formula	symmetry	system	method	result
ordered Sn0.125Ge0.8125Si0.0625	P3m1	strained +1.8% in shear between [0001] and [11-20]	GGA-PBEsol	energy relative to the unstrained structure 0.870 meV atom⁻¹; shear stress component 0.644 GPa
ordered Sr0.5Ca1.5RhAgN	Fmmm	-	r2SCAN meta-GGA	V/N 20 A^3/atom